Calculations on the rubidium copper bismuth phosphide Rb$_5$CuBiP [R3m, rhombohedral] with SevenNet-l3i5 (machine-learned potential) yield a C$_{44}$ of 2.25 GPa, a polycrystalline Poisson's ratio ν (Hill average) of 0.360, a longitudinal sound velocity v$_l$ (polycrystalline) of 2.274 km/s, a v$_t$ (polycrystal) of 1.065 km/s and a Debye temperature derived from elastic moduli of 104.6 K.

With r2SCAN, we obtain for Cu$_2$Pd$_5$ intermetallic [C2/m, monoclinic] (fixed Pt$_2$Pd$_5$ cell) a mean nearest-neighbour distance of 2.720 Å and a mean bond length between the Cu site and its 12 nearest neighbours of 2.757 Å.

With PET-MAD-S 1.6 (machine-learned potential), we obtain for the tin platinum sulfide SnPtS$_4$ [I4$_1$md, tetragonal] (remark: without LO-TO splitting) a highest Γ-point phonon frequency of 404 cm-1.

With LDA, we obtain for Ti$_2$Co$_3$NiSiGe$_3$ [P1, triclinic] (uniaxial ε_[100] = +2%, ε$_⊥$ = 0) a N(E) within ~0.2 eV of E$_F$ of 0.814 states/eV per atom.